DFT results

At the DFT-r2SCAN level, neutral Mo on the Ta site (Mo_Ta) (site 2 of 2) in Ta3Mo5 (space group No. 65) (32-atom cell) shows an average nearest-neighbor outward relaxation at the defect site of -0.023 angstrom and a largest displacement magnitude among host-lattice atoms of 0.025 angstrom. According to DFT-HSE06, La4InCl5 (space group No. 2) has a D(E) averaged from about 0.4 eV below to about 0.4 eV above E_F of 0.358 states/eV per atom. According to r²SCAN+SOC, a (100)-oriented surface of IrB (space group No. 63) (4.0 Å film) has a D(E) averaged from about 0.2 eV below to about 0.2 eV above E_F of 0.561 states/eV per atom. At the DFT-PBEsol level, a (010)-oriented surface of imiterite Ag2HgS2 (11.8 Å film) shows a valence band maximum below the vacuum level of 5.3 eV. At the DFT-HSE06 level, Ti2SnPtS8 (space group No. 156) shows a calculated largest E_g near the Fermi energy of 0.895 eV and a calculated E_LUMO − E_HOMO of 0.895 eV. At the CAM-B3LYP level, Sr3MnN3 (space group No. 63) shows a calculated largest E_g near the Fermi energy of 4.384 eV, a calculated E_LUMO − E_HOMO of 4.384 eV and a largest local spin magnetic moment μ_spin of 1.796 μB. At the DFT-r2SCAN level, a (001)-oriented surface of ZrCoGe (space group No. 62) (7.1 Å film) shows a D(E) averaged from about 0.2 eV below to about 0.2 eV above E_F of 1.009 states/eV per atom. According to r²SCAN+rVV10, a neutral S monovacancy (V_S) in Zn4S2SeTe (space group No. 115) (32-atom cell, from the pure elements) has a defect formation enthalpy ΔH_f of 3.9 eV. At the r²SCAN+SOC level, a (10-11)-oriented surface of WRh3 (space group No. 194) (6.4 Å film) (remark: doubtful: it includes the strain energy of another functional's geometry) shows a surface energy σ of 3.0 J/m^2. According to DFT-HSE06, YScCu2 (space group No. 123) has a D(E) averaged from about 0.2 eV below to about 0.2 eV above E_F of 0.500 states/eV per atom and a mean magnitude of the group velocity on the Fermi surface of 5.544 10⁵ m/s. At the DFT-HSE06 level, a Sn-for-Mg substitution (Sn_Mg) in MgYAl4 (space group No. 164) (1 in 6) (remark: doubtful: it includes the strain energy of another functional's geometry) shows a substitutional energy of 0.5 eV. At the WC level, a (110)-oriented surface of NbRhAu (space group No. 107) (9.5 Å film) shows a D(E) averaged from about 0.2 eV below to about 0.2 eV above E_F of 0.593 states/eV per atom. According to HISS, Ca2ScAg3 (space group No. 123) has a D(E) averaged from about 0.4 eV below to about 0.4 eV above E_F of 0.577 states/eV per atom. According to r²SCAN+D3(BJ)-ATM, neutral W on the Ir site (W_Ir) (site 1 of 3) in W2Ru3Ir3 (space group No. 6) (32-atom cell, from the pure elements) (remark: doubtful: it includes the strain energy of another functional's geometry) has a defect formation enthalpy ΔH_f of 1.6 eV. According to MACE-MPA-0 (machine-learned potential), Ta2VFe (space group No. 225) has a formation energy from the elements of -0.1 eV/atom. At the r²SCAN+rVV10 level, Ni5Ge (space group No. 12) shows a D(E) averaged from about 0.2 eV below to about 0.2 eV above E_F of 0.925 states/eV per atom, a spin polarisation near the Fermi level of -54.09 % and a largest local spin magnetic moment μ_spin of 0.489 μB. At the DFT-PBEsol level, a (010)-oriented surface of GaAl4P4As (space group No. 8) (3.9 Å film) shows a CBM depth below vacuum of 3.8 eV. At the HSE06+D3 level, a sheet of InGaS2 (space group Cm) (2 layers) shows a mean nearest-neighbour (NN) spacing of 2.390 angstrom, a thickness between the outermost atoms of 8.003 angstrom and an average layer-to-layer distance of 5.031 angstrom. At the DFT-PBEsol level, Li substituting for Be in BeP2 (space group P41212) (1 in 16) (remark: doubtful) shows a total spin magnetic moment of the cell of 0.324 μB and a largest local spin magnetic moment μ_spin of 0.039 μB. According to DFT (LDA), chalcopyrite AgGaSe2 (space group I-42d) has a calculated E_LUMO − E_HOMO of 0.153 eV. At the DFT-r2SCAN level, a Ta-for-Sn substitution (Ta_Sn) in stannite Cu2HgSnSe4 (1 in 4) shows a lattice parameter a of 5.879 angstrom, a cell length c of 11.38 angstrom, a mean dopant–neighbour distance over the 4 closest atoms of 2.441 angstrom and a ΔV_atom/V_atom of -0.480 %. According to DFT-HSE06, neutral interstitial S (S_i) in CrSCl (space group No. 59) (24-atom cell) has a calculated largest E_g near the Fermi energy of 1.744 eV, a calculated E_LUMO − E_HOMO of 1.744 eV, a total spin magnetic moment of the cell of 24 μB and a largest local spin magnetic moment μ_spin of 2.936 μB. At the DFT-r2SCAN level, a (100) film of Tl2HSBr (about 12 Å thick (on the ordered crystal's own axes), with Cs for the outermost Tl) shows a CBM depth below vacuum of 1.9 eV. According to DFT-r2SCAN, a (110)-oriented surface of SrYO (space group No. 12) (7.8 Å film) has a D(E) averaged from about 0.2 eV below to about 0.2 eV above E_F of 0.771 states/eV per atom. According to DFT-r2SCAN, Sr2MgAg3Bi4 (space group No. 115) has a D(E) averaged from about 0.4 eV below to about 0.4 eV above E_F of 0.138 states/eV per atom. According to r²SCAN+SOC, a (001)-oriented surface of Hf2C (space group No. 227) (13.8 Å film) has a D(E) averaged from about 0.2 eV below to about 0.2 eV above E_F of 0.423 states/eV per atom. According to r²SCAN+rVV10, a (110)-oriented surface of MgSc2Ni (space group No. 123) (6.8 Å film) has a work function φ of 3.5 eV. At the SCAN+rVV10 level, the (110) surface of CrMoAs2 (space group Pmc21) (14.5 Å film) (remark: doubtful) shows a D(E) averaged from about 0.2 eV below to about 0.2 eV above E_F of 0.541 states/eV per atom, a spin polarisation near the Fermi level of 38.66 % and a largest local spin magnetic moment μ_spin of 2.721 μB. According to DFT-PBEsol, YSc2Te4 (space group No. 12) has a formation energy from the elements of -1.3 eV/atom. According to DFT-HSE06, a B-for-C substitution (B_C) (next to 3 Ti and 3 Zr) in Zr2Ti2VC5 (space group No. 166) (1 in 20) has a substitutional energy of 1.2 eV. According to DFT-PBEsol, a (100)-oriented surface of Zn3SSeTe (space group No. 44) (6.1 Å film) has a surface energy σ of 0.4 J/m^2. At the DFT-HSE06 level, a (100)-oriented surface of Rh2In2Sn (space group No. 127) (3.5 Å film) shows a D(E) averaged from about 0.2 eV below to about 0.2 eV above E_F of 0.510 states/eV per atom.